At the r²SCAN+rVV10 level, magnesium tetrafluoroborate (C2/m) shows an electron effective mass at 5° from the a axis of 0.62 mₑ, an electron mass parallel to the b-axis of 0.62 mₑ and an effective electron mass at 5° to the ab-plane normal of 0.66 mₑ.

According to r²SCAN, SnPd6Ba2B (R-3m) has an average Ba Bader charge of 1.28 e, an average Pd Bader charge of -0.46 e, an average Sn Bader charge of 0.11 e and an average B Bader charge of 0.10 e.